When Zn substituting for La (ZnLa) in A-lanthana (charge +1, spin 1, about Cs symmetry, nucleus: La with 7 O at 2.34 to 2.77 Å, 2.76 Å from the atom with the most spin) is calculated with PBEsol on HSE06 geometries (remark: a lower, rearranged state exists; the isotropic part lacks core polarization), the isotropic ¹³⁹La hyperfine coupling a is -7.83 MHz and the axial ¹³⁹La hyperfine coupling b (A∥ = a + 2b) is 0.57 MHz.